DFT results

r2SCAN+rVV10//rev-vdW-DF2 run on the reaction CH3N* → CH3* + N* on Al/Ni-terminated NiAl(110) (remark: not checked against measurements) finished: ΔrE for separately adsorbed species = 0.46 eV
DD-PBE0 on HSE06 geometries run on InGaZnO4 [P2/m], Mg on Zn's site next to Zn on Ga's site, Ga and Zn ordered in rows, charge 0, spin 1/2, about C1 symmetry, nucleus: O with 1 Mg at 2.00 Å and 3 In at 2.17 to 2.18 Å, 2.85 Å from the atom with the most spin finished: ¹⁷O isotropic hyperfine coupling constant = -2.86 MHz, ¹⁷O dipolar hyperfine coupling T (A∥ = a_iso + 2T) = -5.08 MHz, e²qQ/h for ¹⁷O = 1.84 MHz, spin-up minus spin-down electron count in the atom's Voronoi cell = 0.027 electrons
ωB97M-V//ωB97X-D3(BJ) run on the gas-phase dissociative electron attachment e⁻ + CI → C + I⁻ (remark: not checked against measurements) finished: thermochemical onset at 0 K = -0.37 eV
HSE06 ΔSCF run on HfO2/SiO2 on Si(001) (model 2), Si atom (bonded to 1 O at 1.72 Å and 2 Si at 2.40 Å; 0.0 Å from the defect's centre; 0.2 Å into the Si from the Si/SiO2 interface at the channel's upper face) at a Si dangling bond (backed by two Si and one O) (charge -1; 0.2 Å into the Si from the Si/SiO2 interface at the channel's upper face) in a stack (remark: atoms' shifts narrowly missed their lab check; one small model of the interface; the frozen core made Si's shifts 12% too large in test molecules) finished: ΔBE (Si 2p, same atom, with defect minus without) = -1.68 eV
r2SCAN meta-GGA run on RuAl [Pm-3m, No. 221], (111) biaxial tension, equal in-plane strains, zero out-of-plane normal stress (remark: run without spin, though a magnetic state lies lower at the highest stress; past the first instability in r2SCAN) finished: strain energy at 10% biaxial strain = 299.9 meV/atom, strain energy at 12% biaxial strain = 411.8 meV/atom, strain energy at 14% biaxial strain = 533.7 meV/atom, strain energy at 16% biaxial strain = 663.0 meV/atom, strain energy at 18% biaxial strain = 797.3 meV/atom, strain energy at 20% biaxial strain = 934.6 meV/atom
r2SCAN+rVV10 run on Yb-doped monoclinic HfO₂ (P21/c) with Yb on 18.8% of cation sites and charge-compensating vacancies on 4.69% of O sites, zero pressure, one Hf₂₆Yb₆O₆₁ SQS finished: mass density = 9.856 g/cc, ω_eff of the polar phonons = 336 1/cm
HISS run on V_O–2F complex near the interface of a-HfO₂ on a-InGa₃Zn₂O₈, 1.0 Å deep in a-HfO₂, measured from interface 1 (remark: one site in one model; a metastable level in HSE06; the same calculation in HSE06 missed its lab check) finished: +2/+1 trap level above the valence band edge of amorphous InGa₃Zn₂O₈ = 2.42 eV
r2SCAN+rVV10 run on pristine Ru(0001), inhibitor layer of (dimethylamino)dimethyl(3,3,3-trifluoropropyl)silane (bound by SiMe2(C2H4CF3)(NMe2) → SiC7H15NF3* + ½ H2), 1.57 nm² slab cell, inhibitor loading 0.6 molecules/nm² finished: mean C-Ru bond length to the surface = 2.31 Å, mean N-Ru bond length to the surface = 2.30 Å, mean Bader charge of the largest adsorbed fragment of a molecule = -0.34 e, dipole moment change per cell with respect to the uninhibited surface (positive end outward = positive) = 0.71 e Å
r2SCAN+rVV10 run on polar Pca2₁ Hf₀.₅Zr₀.₅O₂ containing Ca on 3.12% of cation sites together with compensating O-site vacancies on 1.56% of O sites, biaxially strained (-3%) (111) film, one Zr₁₆Hf₁₅CaO₆₃ special quasi-random supercell, monodomain state, direction 1 the long axis and direction 3 the polar axis, with P measured from fluorite (remark: not checked against measurements) finished: d33,f (clamped film, out-of-plane) = -5.48 pm/V
GGA-PBEsol run on wurtzite AlN with Mg on 16.7% of the cation sites and Si on 16.7% of the cation sites, (0001) film at -1% biaxial strain, one quasi-random Al32Mg8Si8N48 cell (remark: the same calculation in r2SCAN+rVV10 missed its lab check) finished: kt2 (electromechanical coupling) = 5.5 %
rev-vdW-DF2 run on HCHO on the Al/Co-terminated (110) surface of CoAl (remark: this method missed its lab check) finished: energy of adsorption (negative = exothermic) = -1.74 eV, formation energy referenced to gas-phase CH₄, H₂O and H₂ = 0.60 eV
harmonic transition-state theory on optB88-vdW//rev-vdW-DF2 run on the reaction CH3CH2I* → CH2CH2I* + H* on Mo(110) precovered with 2.7 CH2CHCH2 per nm², 1.12 nm² cell (remark: the same calculation in rev-vdW-DF2 missed its lab check on clean surfaces' barriers; the barrier may be too high, as the path starts above the reactants' lowest state; any barrier to entering the layer is left out; the saddle is mainly another motion than the bond's breaking; further bonds break past the saddle) finished: log10 of the reactive uptake coefficient at 300 °C, excluding site blocking by the layer = 0.0